Simulation summary

formula & space group & system & method & result \\
\hline
Zn2Ga3AlO8 & R-3m & neutral Zn vacancy, pure-element reservoirs, 28-atom supercell & SevenNet-0+D3(BJ) (machine-learned potential) & formation energy 6.45 eV \\
Ba4F4I3Cl & I4mm & - & HSE06@PBE & calculated band gap 5.13 eV \\
CoP & - & (100)-cut slab, film thickness ~8 Å & DFT (PBE) & density of states within about 0.2 eV of the Fermi level 0.646 states/eV per atom \\
Sr2HfSnO6 & C2/m & neutral O vacancy (3-fold site), 30-atom cell, from the pure elements & DFT-LDA & formation energy 5.17 eV \\
delafossite CuInO2 & R-3m & (11-20) surface, film 6.6 angstroms in thickness & r2SCANh & electron affinity 3.82 eV \\
Cs5ClBr4 & I4/m & (1 0 0) surface, film 22.6 angstroms in thickness & DFT (PBEsol) & mean distance to the nearest neighbour 3.485 Å; distance between the film's outermost nuclei 21.55 Å; shortest distance between two atoms 3.377 Å \\
InBNSb & R3m & (11-20) surface, 5.4 Å film & PET-MAD-S 1.6 (machine-learned potential) & surface energy 0.67 J/m2 \\
GeSi7 & P-43m & - & mBJ & calculated widest gap near the Fermi level 1.126 eV; calculated gap between filled and empty levels 1.126 eV \\